SnBr2 (Pnma) / r2SCAN+rVV10 / me* along b: 0.30 m_0 / electron effective mass along c: 1.8 m_0 / me* along a: 1.9 m_0
ScTaO4 (P2_1/c) / r²SCAN / electron effective mass along c: 0.37 m_0 / me* along b: 0.84 m_0 / conduction-band effective mass along the bc-plane normal: 6.1 m_0
K2PuSnBr8 (P2/m) / r2SCAN+rVV10 / me* along b: 1.4 m_0 / electron effective mass along an axis tilted 4 degrees from [101]: 11 m_0 / electron effective mass along an axis tilted 9 degrees from [10−1]: 20 m_0
Ba3Sc4O9 (R-3m) / r²SCAN / electron effective mass in the ab plane: 2.7 m_0 / electron effective mass along c: 1.5 m_0
La3Te4Br (Pnma) / r2SCAN+rVV10 / me* along b: 0.32 m_0 / me* along a: 0.52 m_0 / electron effective mass along c: 0.80 m_0
MgCdGe2O6 (C2/c) / r²SCAN / me* (5° from [001]): 0.32 m_0 / me* along b: 0.33 m_0 / effective mass of conduction electrons along a direction inclined 5° to the reciprocal lattice vector a*: 0.34 m_0
C24H28Ni2 (P-1) / r2SCAN+rVV10 / electron effective mass along a direction 16° from [100]: 1.0 m_0 / me* (16° from [001]): 3.4 m_0
LaBePuN3 (P-1) / r²SCAN / electron effective mass along an axis tilted 24 degrees from [1−11]: 0.95 m_0 / electron effective mass at 14° from the b axis: 1.9 m_0 / effective mass of conduction electrons along a direction inclined 18° to the reciprocal lattice vector a*: 3.1 m_0
Bi2SeS2 (R-3m) / r2SCAN+rVV10 / electron effective mass in the ab plane: 0.16 m_0 / electron effective mass along c: 22 m_0
Cs2MgCdBi2 (P-4m2) / r2SCAN+rVV10 / electron effective mass in the ab plane: 0.10 m_0 / electron effective mass along c: 0.78 m_0
BaEuH2I2 (P4mm) / r2SCAN+rVV10 / electron effective mass in the ab plane: 0.44 m_0 / electron effective mass along c: 0.52 m_0
Hf3Ni4Sb2As2 (I-42m) / r²SCAN / electron effective mass in the ab plane: 0.29 m_0 / electron effective mass along c: 1.3 m_0
Cs3Pb2I2Cl5 (I4/mmm) / r2SCAN+rVV10 / electron effective mass in the ab plane: 0.29 m_0 / electron effective mass along c: 3.7 m_0
KAuI2 (R-3m) / r2SCAN+rVV10 / electron effective mass in the ab plane: 0.86 m_0 / electron effective mass along c: 0.26 m_0
Na2Zn2TeO6 (C2/m) / r²SCAN / me* along b: 0.37 m_0 / electron effective mass along a direction 2° from [100]: 0.38 m_0 / electron effective mass along a direction 2° from the reciprocal axis c*: 0.51 m_0
C2H6O6Zn (P2_1/c) / r2SCAN+rVV10 / electron effective mass along a direction 14° from the reciprocal axis c*: 2.9 m_0 / electron effective mass along a direction 14° from [100]: 4.5 m_0 / me* along b: 7.4 m_0
C10H16Cl3N5Os (C2/c) / r2SCAN+rVV10 / electron effective mass along an axis tilted 21 degrees from [10−1]: 18 m_0 / electron effective mass along an axis tilted 21 degrees from [101]: 31 m_0
AcMnO4 (I4_1/amd) / r2SCAN+U / electron effective mass in the ab plane: 10 m_0 / electron effective mass along c: 2.1 m_0
LiCaBiCl6 (P-31c) / r2SCAN+rVV10 / electron effective mass in the ab plane: 1.6 m_0
CsMnTiBr6 (C2) / r2SCAN+U+rVV10 / effective mass of conduction electrons along a direction inclined 3° to the reciprocal lattice vector a*: 4.7 m_0
NiScF5 (C2/c) / r2SCAN+U / me* along b: 4.9 m_0 / electron effective mass along an axis tilted 13 degrees from [10−1]: 50 m_0
Ba2SrF8 (C2/m) / r²SCAN / me* along a: 4.3 m_0 / me* along b: 20 m_0
NaCaVO4 (Cmcm) / r²SCAN / me* along a: 1.6 m_0 / me* along b: 2.6 m_0 / electron effective mass along c: 6.8 m_0
LaAuTe2 (P-42_1m) / r2SCAN+rVV10 / electron effective mass in the ab plane: 0.24 m_0 / electron effective mass along c: 0.31 m_0